DFT results

Crystal & System & Method & Remark & ¹⁷O quadrupole coupling constant (C_Q) [MHz] \\
\hline
low-density amorphous InGaZnO$_4$ (5.53 g/cm³) & O atom (bonded to 1 In and 2 Zn; 3.50 Å from the defect) at interstitial H (charge -1; as H on metal; nearest metals Zn at 1.6 Å, Zn at 1.7 Å, Zn at 2.5 Å, Zn at 2.9 Å and Zn at 3.1 Å) & HSE06 on r²SCAN geometries & such values missed their lab check; a learned potential made the glass; usually not the lowest form at this charge; includes a lasting rearrangement of the glass & 5.26 \\